S/Cu(100) with 7.9 S atoms nm⁻² adsorbed on the originally clean surface, in-plane supercell area: 1.01 nm2
functional: r2SCAN+rVV10
remark: this method missed its lab check on level shifts
electron work function: 5.83 eV
change in work function from the unmodified surface: 1.24 eV

I/Ir(100) with 13.6 I atoms nm⁻² adsorbed on the originally clean surface, in-plane supercell area: 1.18 nm2
functional: RPBE//r2SCAN+rVV10
remark: a rebuilt layer, which a real surface needn't reach; r2SCAN+rVV10 missed its lab check on level shifts
electron work function: 5.47 eV
change in work function from the unmodified surface: 0.07 eV

TaN in Fm-3m, no. 225, unsupported (111) film with a thickness of 2.92 nm, made, atomic layers: 23, termination: Ta on both faces
functional: PBEsol on rescaled r2SCAN geometries
remark: this method missed its lab check on elements' work functions
Φ: 5.03 eV

S/Rh(100) with 13.9 S atoms nm⁻² adsorbed on the originally clean surface, in-plane supercell area: 1.15 nm2
functional: r2SCAN+rVV10
remark: a rebuilt layer, which a real surface needn't reach; its electronic state is in doubt; r2SCAN+rVV10's magnetism here may be an artefact; this method missed its lab check on level shifts
electron work function: 5.18 eV
change in work function from the unmodified surface: -0.02 eV

Os in P63/mmc, free-standing 1.08 nm thick (0001) film, 5 atomic layers, with 7.7 O atoms/nm² adsorbed in an ordered layer on the top face
functional: PBEsol on rescaled r2SCAN geometries
remark: this method missed its lab check on elements' work functions
WF (avg. of top and bottom faces): 5.52 eV

initially bare Co(0001), after adsorbing 9.5 H per nm², 0.63 nm² cell
functional: rev-vdW-DF2//r2SCAN+rVV10
remark: r2SCAN+rVV10 missed its lab check on level shifts
electron work function: 5.24 eV
change in work function from the unmodified surface: 0.00 eV

an adlayer of SiH on Si/Ti-terminated Ti5Si3(0001), 1.44 nm² cell
functional: rev-vdW-DF2
work function at an adsorbate density of 2.8 nm⁻²: 4.64 eV
work function at an adsorbate density of 6.9 nm⁻²: 4.45 eV
work function at an adsorbate density of 8.3 nm⁻²: 4.48 eV
Bader net charge per adsorbed species (mean) at 8.3/nm²: -0.29 e
work function at an adsorbate density of 11.1 nm⁻²: 4.52 eV
Bader net charge per adsorbed species (mean) at 11.1/nm²: -0.23 e

Ti in P63/mmc, free-standing 0.76 nm thick (10-10) film, 6 atomic layers, both faces Ti-terminated and cut 0.85 Å above the next layer
functional: PBEsol on rescaled r2SCAN geometries
remark: this method missed its lab check on elements' work functions; the relaxation wasn't fully converged
Φ: 3.91 eV

MoP in P-6m2, no. 187, freestanding NW (wire axis ∥ [2-1-10], D = 1.91 nm), 64 atoms per unit cell, composition Mo₃₂P₃₂
functional: PBEsol on rescaled r2SCAN geometries
remark: this method missed its lab check on elements' work functions
Φ: 4.55 eV

bare NbN(100) following hydrogen adsorption, 1.3 × 10¹⁴ cm⁻² H added, in-plane supercell area: 0.78 nm2
functional: rev-vdW-DF2//r2SCAN+rVV10
electron work function: 4.05 eV
change in work function from the unmodified surface: 0.49 eV

adlayer of dmbd on Al/Ru-terminated RuAl(110), 1.77 nm² cell, dmbd: 2,3-dimethylbutadiene
functional: rev-vdW-DF2
remark: at best metastable in rev-vdW-DF2; a forced packing, past saturation
work function at an adsorbate density of 4.5 nm⁻²: 3.27 eV
Bader net charge per adsorbed species (mean) at 4.5/nm²: -0.71 e

NbSi₂ in P6₂22, no. 180, unsupported (10-11) film with a thickness of 1.13 nm, made, atomic layers: 29, termination: Si on both faces, as-cut spacing to next Si layer: 0.67 Å
functional: RPBE on rescaled r2SCAN geometries
remark: this method missed its lab check on elements' work functions; partly reconstructed from the ideal cut
Φ: 4.83 eV

Al₂Sc in Fd-3m, no. 227, freestanding NW (wire axis ∥ [110], D = 0.46 nm), 5 atoms per unit cell, composition Al₃Sc₂
functional: RPBE on rescaled r2SCAN geometries
remark: this method missed its lab check on elements' work functions
Φ: 3.40 eV

Br/Nb(110) with 6.5 Br atoms nm⁻² adsorbed on the originally clean surface, in-plane supercell area: 0.92 nm2
functional: r2SCAN+rVV10
remark: this method missed its lab check on level shifts
electron work function: 4.08 eV
change in work function from the unmodified surface: -0.61 eV

Ta in Im-3m, no. 229, unsupported (111) film with a thickness of 2.96 nm, made, 31-atomic-layer-thick film
functional: RPBE on rescaled r2SCAN geometries
remark: this method missed its lab check on elements' work functions
Φ: 3.64 eV

Ni in Fm-3m, no. 225, freestanding NW (wire axis ∥ [110], D = 0.99 nm), 18 atoms per period
functional: PBEsol
remark: this method missed its lab check on elements' work functions
Φ: 4.86 eV

bare ZrN(100) following iodine adsorption, 1.2 × 10¹⁴ cm⁻² I added, in-plane supercell area: 0.84 nm2
functional: rev-vdW-DF2//r2SCAN+rVV10
electron work function: 4.10 eV
change in work function from the unmodified surface: 1.38 eV

Ta₂N in P-3m1, no. 164, unsupported (01-11) film with a thickness of 1.17 nm, made, 15 atomic layers, Ta termination top and bottom, bulk-truncated d12(Ta–N) = 0.18 Å
functional: RPBE on rescaled r2SCAN geometries
remark: this method missed its lab check on elements' work functions
Φ: 3.61 eV

NH adlayer on Al-terminated D0_23 ZrAl₃(110), periodic surface cell of 1.47 square nanometres
functional: rev-vdW-DF2
work function at an adsorbate density of 8.2 nm⁻²: 3.39 eV
Bader net charge per adsorbed species (mean) at 8.2/nm²: -1.58 e
work function at an adsorbate density of 10.2 nm⁻²: 3.17 eV
Bader net charge per adsorbed species (mean) at 10.2/nm²: -1.58 e

Pt2Al3 in P-3m1, free-standing 1.48 nm thick (01-12) film, 21 atomic layers
functional: PBEsol on rescaled r2SCAN geometries
remark: this method missed its lab check on elements' work functions
Φ: 4.74 eV

Al₃Hf in I4/mmm, no. 139, unsupported (101) film with a thickness of 0.81 nm, made, Al3Ti-type (D022), 9 atomic planes, Al termination on both sides, truncated 0.90 Å above the next Al layer
functional: r²SCAN
remark: this method missed its lab check on elements' work functions; partly reconstructed from the ideal cut
Φ: 4.12 eV

an adlayer of atomic O on Al/Cu-terminated η2-CuAl(001) (axes b < c < a), 1.23 nm² cell
functional: rev-vdW-DF2
work function at an adsorbate density of 0.8 nm⁻²: 4.38 eV
Bader net charge per adsorbed species (mean) at 0.8/nm²: -1.62 e

NH₂-covered Al-terminated NiAl(100), periodic surface cell of 1.0 square nanometres
functional: rev-vdW-DF2
work function at an adsorbate density of 1.0 nm⁻²: 3.86 eV
Bader net charge per adsorbed species (mean) at 1.0/nm²: -0.89 e
work function at an adsorbate density of 4.0 nm⁻²: 2.97 eV
Bader net charge per adsorbed species (mean) at 4.0/nm²: -0.91 e
work function at an adsorbate density of 6.0 nm⁻²: 2.71 eV
Bader net charge per adsorbed species (mean) at 6.0/nm²: -0.91 e

TaSi₂ in P6₂22, no. 180, unsupported (0001) film with a thickness of 0.66 nm, made, 3-atomic-layer-thick film
functional: PBEsol on rescaled r2SCAN geometries
remark: this method missed its lab check on elements' work functions
Φ: 4.28 eV